DFT results

crystal  space group  case  method  remark  result
Ta₂O₂F₃  C2/c, No. 15  -  GGA-PBE  doubtful  density of states within about 0.4 eV of the Fermi level 0.380 states/eV per atom
ScBS₃  I4̄m2, No. 119  -  GGA-PBEsol  -  lattice constant a 3.401 Å; lattice constant c 14.65 Å
Cd₂AsCl  R3m, No. 160  (112̄0) surface plane, t_film = 4.4 Å  GGA-PBEsol  -  electron affinity 3.74 eV
Li₄H₈O₄Br₃Cl  Pm, No. 6  Ni replacing Li (site 3 of 3), 12.5% Ni substitution  HSE06  doubtful  calculated widest gap near the Fermi level 2.876 eV
O1-CoO₂  -  -  LDA  -  magnetic moment 0.24 μB/atom
ordered Ta₀.₅Nb₀.₅W  P2/m, No. 10  Zr replacing Ta, 12.5% Zr substitution  LAK  -  density of states within about 0.4 eV of the Fermi level 0.694 states/eV per atom
ZrSiSe  P4/nmm  (100) surface, 3.6 Å film  GGA-PBE  -  work function 4.63 eV
NaI  Fm-3m  (110) surface, 9.1 Å film  PET-OMat-S (machine-learned potential)  -  surface energy 0.17 J/m2